Simulation summary

[r2SCAN+rVV10] trigonal At2La2Pb (space group P-3m1): average electron effective mass = 0.38 m0
[r2SCAN] NbPdZn (space group Cmcm): absolute value of the nuclear quadrupole coupling constant of palladium = 71.0 MHz, maximum palladium nuclear quadrupole resonance (NQR) frequency = 20.6 MHz, EFG tensor eigenvalue V_zz for Zn = -0.98 ×10²¹ V/m², η of the EFG at Zn = 0.86, absolute value of the nuclear quadrupole coupling constant of zinc = 2.88 MHz, maximum zinc nuclear quadrupole resonance (NQR) frequency = 0.778 MHz
[r2SCAN+rVV10] monoclinic Ag4BiF7 (space group C2/m): avg. Bader charge (Ag) = 0.75 e, avg. Bader charge (Bi) = 2.24 e, avg. Bader charge (F) = -0.75 e
[r2SCAN] Sc6SiAs2Se3 (space group C2/m): mean imaginary part of the interband dielectric function from 800 to 2500 nm = 3.6
[HSE06] rhombohedral Fe2O8Ra3 (space group R-3m): max abs(m) in Fe atomic spheres = 2.34 μ_B, max abs(m) in O atomic spheres = 0.20 μ_B
[r2SCAN] tetragonal IrW (space group P4/mmm): W 5d electron count per atom (filled states) = 4.9, occupied W 5d band centre relative to E_F = -3.32 eV, Ir 5d electron count per atom (filled states) = 7.8, occupied Ir 5d band centre relative to E_F = -3.75 eV
[r2SCAN] hexagonal Mg3NiRh2Sn3 (space group P-62m): computed band-gap energy (incl. SOC) = 0.00 eV
[r2SCAN] Mn5AuS8 (space group F-43m): intensity reflection coefficient at 450 nm = 34 %, intensity reflection coefficient at 550 nm = 30 %, intensity reflection coefficient at 633 nm = 32 %, intensity reflection coefficient at 650 nm = 31 %